DFT results

* sinoite (Si2N2O), Ru(i) migration, path: the lowest for long-range travel along one line, charge +1: r2SCAN meta-GGA (remark: not checked against measurements) migration barrier 0.61 eV
* the reactant complex of the gas-phase reaction Al(CH3)3 + cyclo[OSiH2OSiH2OSiH2OSiH2] → Al(OSiH2OSiH2OSiH2OSiH2CH3)(CH3)2, singlet; second reactant: a molecular model of a siloxane ring of four Si; surface modeled: silica: ωB97M-V//ωB97X-D3(BJ) (remark: not checked against measurements) relative enthalpy ΔH at 298 K (isolated reactants taken as zero) -59.6 kJ/mol
* alpha-Al2O3, diffusion of the Zn(Al)-V(Al) complex, path: the lowest for long-range travel along one line, charge -4: r2SCAN meta-GGA (remark: the pair may not be bound; a rival form or path lies close; not checked against measurements) migration volume (positive if pressure raises the barrier) 4.3 Å3, strain derivative of the migration barrier for biaxial strain in the (001) plane (tensile positive) -148 meV/%, lowest (signed) strain coefficient of the migration energy among orientations, under uniaxial tension along [100] -153 meV/%, highest change in migration barrier per unit tensile strain over all orientations, uniaxial stress along [100] 34 meV/%
* non-crystalline Ga-Zn oxide of metal composition Ga:Zn = 5:1, Ga atom (bonded to 5 O; 3.43 Å from the defect) at interstitial H (charge +1; as a hydroxyl; nearest metals Ga at 2.5 Å, Zn at 2.6 Å, Ga at 2.8 Å, Ga at 3.4 Å and Zn at 3.5 Å): HSE06 on r2SCAN geometries (remark: such values missed their lab check; a learned potential made the glass; includes a lasting rearrangement of the glass; the sign means little, as η is near 1) ⁷¹Ga QCC (C_Q) -10.9 MHz
* β-Ga2O3 [C2/m], Pb(Ga) defect, charge +1, on the Ga site with 6 O at 1.94 to 2.07 Å, atom: Ga with 4 O at 1.82 to 1.86 Å, 3.4 Å from the defect: PBEsol ΔSCF on r2SCAN geometries (remark: such values missed their lab check, which had only other elements) gallium 2p core-electron binding energy minus its value at the same site in the defect-free lattice 0.42 eV, Ga 2p binding energy minus its site-averaged value in the defect-free lattice 0.49 eV
* Σ35 (513)[11-2] symmetric tilt grain boundary in CsCl-type RuAl: LAK + Landauer transport (remark: the same calculation in r2SCAN missed its lab check on pure metals' clean boundaries) RA product 1.29 fΩ m², mean electron reflectance 63.5 %, Landauer–Büttiker conductance per unit area 0.4933 ×10¹⁵ S/m²
* added Co atom in a-CaMgSi2O6, net charge +3, Fermi energy at midgap, cell average over ground-state sites: r2SCAN+rVV10 on r2SCAN geometries (remark: not checked against measurements; a learned potential made the glass) solution energy referenced to bulk Co 2.82 eV, E_sol (ref. free Co atom) -2.07 eV
* Zr + Te system (two neutral atoms in free space), lowest-energy electronic solution found, interaction potential in units of the bare nucleus–nucleus Coulomb energy: scalar-relativistic r2SCAN (remark: not checked against measurements; r2SCAN's free Zr atom has a configuration that isn't the lowest in CCSD(T)) screening function at r = 1.1 Å 0.00625, screening function at r = 1.2 Å 0.00465, screening function at r = 1.3 Å 0.00343, screening function at r = 1.4 Å 0.00251, screening function at r = 1.5 Å 0.00180, screening function at r = 1.6 Å 0.00127
* InGaZnO4 quenched into the amorphous state at 270 K ps⁻¹, In atom (bonded to 5 O at 2.07 to 2.20 Å), pristine, quenched model 2: r2SCAN with semicore states (remark: such values missed their lab check, which had only other elements; a learned potential made the glass) QCC C_Q for In-115 -201 MHz
* bare Mo(110), reaction H2 → H* + H*, 1.12 nm² cell: optB88-vdW//r2SCAN+rVV10 (remark: not checked against measurements) reaction energy from the separated reactants to the adsorbed products -1.33 eV
* amorphous InGaZnO_x (In/Ga/Zn molar ratio 3/1/1), O atom (bonded to 2 In and 2 Ga; 3.41 Å from the defect) at interstitial H (charge +1; as a hydroxyl; nearest metals Ga at 2.5 Å, Zn at 2.6 Å, In at 2.7 Å, In at 2.9 Å and In at 3.1 Å): r2SCAN meta-GGA (remark: not checked against measurements; a learned potential made the glass; without the cell's charged background, about 0.2 eV higher per unit of positive charge; with the core hole its sign may differ) O 1s XPS binding energy shift (initial-state approximation) referenced to the mean of all O sites in the defect-free film 0.64 eV, initial-state chemical shift of the O 1s XPS binding energy from the same atom's defect-free value 0.10 eV
* 3C-SiC crystal (F-43m) with 1.5×10²¹ nitrogen atoms per cubic centimeter incorporated on 3.12% of its silicon sites, periodic doping, neutral charge state, lattice vectors held at pristine r2SCAN values, 3m symmetry at the dopant, SOC off: r2SCAN meta-GGA (remark: not checked against measurements; the valence band edge is ill-defined) calculated mean energy of the majority-spin N p level in the gap (above the valence band edge) 1.00 eV, calculated bottom of the majority-spin N p level in the gap (above the valence band edge) 0.79 eV, calculated top of the majority-spin N p level in the gap (above the valence band edge) 1.13 eV, occupied fraction of the majority-spin N p-derived defect level in the energy gap 100 %, share on N of the majority-spin N p level in the gap 36 %
* AlH2F(ads) → AlHF(ads) + H(ads) on NiAl(110) with mixed Al/Ni termination: RPBE//rev-vdW-DF2 (remark: this method puts whole depositions too far uphill) ΔrE for separately adsorbed species -0.22 eV
* ordered Hf0.5Zr0.5O2 [Pc], Al(Hf)–V(O) pair, polar orthorhombic phase, Hf and Zr in alternate (001) planes, charge 0, spin 1/2, on the O site with 2 Hf and 2 Zr at a mean 2.19 Å, about C1 symmetry, nucleus: Zr with 6 O at 2.04 to 2.28 Å, 3.45 Å from the atom with the most spin: DD-PBE0 on HSE06 geometries (remark: hardly checked against measurements for such a metal; the orbital term is left out, and may be large; the isotropic part lacks core polarization) ⁹¹Zr dipolar hyperfine term T (A∥ = a_iso + 2T) -8.27 MHz
* the reactant complex of the gas-phase ligand exchange IrF6 + SiH2Cl2 → IrClF5 + SiH2ClF, quartet: ωB97M-V//ωB97X-D3(BJ) (remark: not checked against measurements; strong spin-orbit coupling is left out) relative enthalpy ΔH at 298 K (isolated reactants taken as zero) 16.3 kJ/mol
* gas-phase reaction Ni(dmap)2 + HF → NiF(dmap) + Hdmap, dmap: 1-dimethylamino-2-propoxo: r2SCAN-D4//PBE0-D3(BJ) (remark: not checked against measurements; the saddle lies below the separated products; a ground state's spin is unsure; the reactants first form a complex; the products need a change of spin; the barrier from the reactants' complex may be much higher) one-step enthalpic barrier at 298 K, measured from the isolated reactants -29.3 kJ/mol
* ordered In0.75Al0.25As [P-43m], La(Al) defect, ordered compound, μi set to the pure elements: HSE06 hybrid DFT (remark: a hybrid suits this metal reservoir poorly; not checked against measurements) defect formation energy E^f for a mid-gap Fermi level -0.34 eV, energetically most favorable charge state, Fermi level halfway between VBM and CBM 0.00 e, E_f(q = 0, EF = E_VBM) -0.34 eV
* F interstitial in amorphous In-Ga-Zn-O (In:Ga:Zn = 4:1:1), site occupied as fluoride at defect charge -1, F shared by two In cations 2.09 and 2.13 Å away, electron chemical potential at the CBM, ½F2 reference state: HSE06 (relaxed in HSE06) (remark: a learned potential made the glass; not checked against measurements; one site in one model) energy of formation for charge state -1 -3.44 eV
* AlTi2N [P6_3/mmc], vacancy-assisted Cu migration, on the Al sublattice, in a pair with one Al vacancy: r2SCAN meta-GGA (remark: not checked against measurements) binding energy of the solute–vacancy pair (positive values mean binding) -0.03 eV
* the gas-phase ion-pair formation e⁻ + OsO2Cl2 → OsOCl2⁺ + O⁻ + e⁻: B2GP-PLYP-D3(BJ)//ωB97X-D3(BJ) (remark: not checked against measurements) thermodynamic threshold energy at 0 K 12.67 eV
* non-crystalline SiO2 with 4.1 surface OH per nm², reaction O-H* + O-HfCl3* → (O)2HfCl2* + HCl (later ligand exchange; following O-H* + HfCl4 → O-HfCl3* + HCl; the grafted Hf is bonded to one O and one OH of the surface), periodic surface cell, 1.45 nm²: r2SCAN+rVV10 (remark: not checked against measurements; one patch of a glass that a learned potential made) reaction energy to the separated products 0.89 eV, reaction energy to the adsorbed products, before desorption 0.51 eV, desorption energy of the gas-phase product 0.38 eV
* one Co atom adsorbed on 4% biaxially tensile-strained free-standing pristine monolayer h-BN: rev-vdW-DF2 on r2SCAN+rVV10 geometries (remark: the same calculation in r2SCAN+rVV10 missed its lab check) binding energy at the most stable site, relative to the free atom (positive = bound) 0.71 eV, ETS (through-sheet penetration, free atom = 0) 2.68 eV
* gas-phase reaction GaH2(iPr) → GaH2 + iPr: ωB97M-V//PBE0-D3(BJ) (remark: not checked against measurements) bond dissociation enthalpy at 298 K 275.0 kJ/mol, ΔG_rxn at 298 K and 1 bar 225 kJ/mol, ΔG_rxn at 500 K and 1 bar 191 kJ/mol, ΔG_rxn at 700 K and 1 bar 157 kJ/mol
* SiHF2(ads) → SiF2(ads) + H(ads) on Si-terminated IrSi(011) (axes b < a < c): RPBE//rev-vdW-DF2 (remark: not checked against measurements) ΔrE for separately adsorbed species -0.24 eV
* H interstitial in amorphous In-Ga-Zn-O (In:Ga:Zn = 1:3:6): HSE06 hybrid DFT (remark: a learned potential made the glass; not checked against measurements; the RPA puts such levels lower in energy) σ[ε(+1/-1)] over sites (q = -1: hydride only) 0.19 eV
* Si(100)-(2×1), with one NH2 and one H on each dimer, and every NH2 on the same side of the row, reaction N-H* + SiMe3(NMe2) → N-SiMe3* + HNMe2 (first ligand exchange), 1.18 nm² cell: r2SCAN+rVV10 Si-N bond length of the newly formed bond in the product 1.73 angstrom
* Nd/F co-substituted rutile TiO2 (1 Ti-site Nd and 1 O-site F per 8 f.u.), most stable ordering identified (P1), optimized at zero stress, undistorted rutile axes labeled so that a ≤ b: GGA-PBEsol (remark: not checked against measurements; the rutile cell is partly reconstructed) length of lattice vector a 4.920 angstrom, b-axis lattice constant 4.959 angstrom, c 2.959 angstrom, unit-cell volume per formula unit (V/Z) 35.61 Å3, greatest deviation of any interaxial angle from 90° 9.4 deg
* B20 AlPt: r2SCAN + SOC + Boltzmann transport (remark: the same calculation in r2SCAN missed its lab check) λ_mfp at 295 K, from ρλ/ρe-ph 13.5 nm, current-weighted average mean free path of electrons at 295 K 16.0 nm
* pseudomorphic Co film on Au(110): GGA-PBEsol (remark: the same calculation in r2SCAN+rVV10 missed its lab check on wetting; two layers have merged into one denser, buckled layer) per-atom energy of added monolayer 3 with the unstrained bulk metal as zero -0.18 eV, energy to add 2 monolayers together from the unstrained bulk metal, per cell with one atom in each 2.14 eV
* single Ni atom adsorbed on the Cu(111) surface at a biaxial tensile strain of 1.5%: GGA-PBEsol (remark: the same calculation in r2SCAN+rVV10 missed its lab check on metal adatoms) Ead, free-atom reference (negative for exothermic adsorption) -3.603 eV
* Zr-doped wurtzite Al0.75Sc0.25N with Zr on 6.25% of cation sites and charge-compensating vacancies on 2.08% of cation sites, (0001) growth plane, +2% biaxial strain, disorder represented by a single quasi-random Al32Sc12Zr3N48 supercell: r2SCAN meta-GGA (remark: the same calculation in r2SCAN+rVV10 missed its lab check) ε∞,⊥ 5.06, electronic dielectric constant along [0001] 5.38
* gaseous Nb(vinyl)Cl4, name: tetrachloro(vinyl)niobium: ωB97M-V//ωB97X-D3(BJ) contribution of carbon 2p atomic orbitals to the molecular orbital that loses an electron on vertical ionization 74 %, contribution of chlorine 3p atomic orbitals to the molecular orbital that loses an electron on vertical ionization 18 %, weight of the vertical-ionisation hole orbital outside the span of the occupied free-atom shells 4 %, RMS radius of the vertically ionized orbital 1.8 angstrom